Computed values

## lead sulfide (100) [Fm-3m] covered by Ge4As2Te7(0001) [R-3m], lattice match 2
r2SCAN+rVV10 results
work of separation per unit area: 0.358 J/m²
d_min (film–substrate): 3.48 Å
interfacial dipole shift: 0.0396 eV

## calcium oxide (100) [Fm-3m] covered by HoRh(100) [Pm-3m]
r2SCAN+rVV10 results
remark: this method failed a lab check: work of separation
work of separation per unit area: 2.28 J/m²

## Fd-3m Ge(110) on I-42d CdSnP2(110)
r2SCAN+rVV10 results
work of separation per unit area: 1.95 J/m²
d_min (film–substrate): 2.34 Å
interfacial dipole shift: 0.0794 eV

## NdRhO3(001) [Pnma] covered by vanadium(100) [Im-3m]
r2SCAN+rVV10 results
remark: this method failed a lab check: work of separation
work of separation per unit area: 5.35 J/m²